DFT results

Formula, Symmetry, Theory, Result
Sc2ZrNi3Al3, Amm2, r2SCAN, modulus of elasticity in shear 54.7 GPa; modulus of elasticity 144 GPa; negative ratio of transverse to axial strain 0.31; D_calc 5.14 g/cc; bulk modulus B 127 GPa; elastic anisotropy index Aᵁ 1.6
CaAuSi2, P21/m, r2SCAN, Ca 3d projected DOS at the Fermi level (states/eV per Ca atom) 0.25; Au 5d projected DOS at the Fermi level (states/eV per Au atom) 0.065; Si 3p projected DOS at the Fermi level (states/eV per Si atom) 0.21
K2Co(HPO3)2·2H2O, C2/m, r2SCAN+U, K 3p PDOS per atom integrated over occupied states 6.0; barycentre of the filled part of the K 3p band referenced to the valence band edge Ev -11.98 eV; Co 3d PDOS per atom integrated over occupied states 7.2; barycentre of the filled part of the Co 3d band referenced to the valence band edge Ev -2.14 eV; H 1s PDOS per atom integrated over occupied states 0.6; barycentre of the filled part of the H 1s band referenced to the valence band edge Ev -6.06 eV
Hf5VSi4, P4/m, r2SCAN, mean Bader atomic volume of hafnium 15.3 Å3; mean Bader atomic volume of vanadium 14.6 Å3; mean Bader atomic volume of silicon 20.4 Å3
Y3SnTe2, C2/c, r2SCAN+rVV10, Te 5s PDOS per atom integrated over occupied states 1.6; centre of gravity of the occupied Te 5s states with respect to the Fermi energy -12.67 eV; Te 5p PDOS per atom integrated over occupied states 4.5; centre of gravity of the occupied Te 5p states with respect to the Fermi energy -4.35 eV
K3Pb2NpTe6, C2/m, r2SCAN+rVV10, net magnetization 0.00 μ_B/atom
Na2Cu2MnTe4, C2/m, r2SCAN, m(Cu) -0.05 μ_B; m(Mn) 4.15 μ_B
Sr5Si2N6, C2/m, r2SCAN, stiffness coefficient c11 144 GPa; stiffness coefficient c12 41.6 GPa; stiffness coefficient c13 80.0 GPa; stiffness coefficient c22 141 GPa; stiffness coefficient c23 53.2 GPa; stiffness coefficient c33 158 GPa
C7H16N2O4, P21, r2SCAN+rVV10, average QTAIM charge of C 0.62 e; average QTAIM charge of H 0.20 e; average QTAIM charge of O -1.27 e; average QTAIM charge of N -1.24 e
BaEu2V2O8, R-3m, r2SCAN shifted to the HSE06 gap, refractive index for 589 nm light polarised normal to the c axis 3.42; refractive index n in the crystallographic c direction at λ = 589 nm 3.38
Rb3Pb2Br2Cl5, I4/mmm, r2SCAN+rVV10, EFG tensor eigenvalue Vzz for Pb -6.84 ×10²¹ V/m²; quadrupole asymmetry parameter for lead 0.00; EFG tensor eigenvalue Vzz for Br 9.65 ×10²¹ V/m²; quadrupole asymmetry parameter for bromine 0.00; magnitude of CQ(Br) 72.1 MHz; highest Br NQR frequency 36.0 MHz
YMgCuGa, F-43m, r2SCAN, mean Bader atomic volume of yttrium 15.9 Å3; mean Bader atomic volume of magnesium 6.5 Å3; mean Bader atomic volume of copper 24.3 Å3; mean Bader atomic volume of gallium 29.3 Å3
Ag2Nb3TeS6, Amm2, r2SCAN, volume-normalized absorption cross section of a small nanosphere in water (400–700 nm) 9.0 μm²/μm³; volume-normalized absorption cross section of a small nanosphere in water (700–1350 nm) 1.6 μm²/μm³
K6CdO4, P63mc, HSE06, calculated smallest direct gap 3.03 eV; calculated E_gap with SO coupling 3.01 eV
Pa2H5, Ibam, r2SCAN, calculated E_gap with SO coupling 0.00 eV
KMg2(HPO4)(PO4)·15H2O, P1, r2SCAN+rVV10, formation enthalpy -1.42 eV atom⁻¹